DFT results

We ran r²SCAN on Sr₃BiS₄ (100) (I4/mmm, No. 139) (6.0 Å film) and found that its surface energy γ is 0.4 J/m^2.